compound, system, theory, remark, σn(T = 300 K) for direct multiphonon capture of an electron at a defect of charge +1 [cm²], "direct multiphonon-emission cross section for valence-band hole capture at 300 K, q = 0 [cm²]"
ZB InP, "substitutional Ir impurity at the In site, spin magnetic moments of 1 and 2 μB in charge states +1 and 0, respectively", r²SCAN + one-dimensional multiphonon theory with HSE06 coupling, "the spin is unsure; from an extrapolated curve; other routes probably dominate; such values missed their lab check badly, and real capture can be far faster", 1.4e-22, 2.4e-18